r2SCAN gives the V2NbTa2C5(001) surface (space group No. 71) (15.3 Å film) a work function Φ of 4.10 eV.

PBEsol gives the β-AuSe(010) surface (7.5 Å film) a work function Φ of 5.02 eV.

PBE gives the Ti2HfCN2(110) surface (space group No. 139) (6.6 Å film) a work function Φ of 3.02 eV.

r2SCAN gives the RuIrSi2(110) surface (space group No. 123) (19.0 Å film) a work function Φ of 4.84 eV.

r2SCAN gives the WIrO4(100) surface (space group No. 65) (6.6 Å film) a work function Φ of 6.01 eV.

LDA predicts that the FeCoPtNi(110) surface (space group No. 99) (7.3 Å film) has a work function Φ of 5.29 eV.

PBEsol gives the ScCd3(0001) surface (space group No. 194) (9.6 Å film) a work function Φ of 4.01 eV.

revPBE gives the (101) surface of LaCuSbO (space group P4/nmm) (7.6 Å film) a work function Φ of 2.21 eV.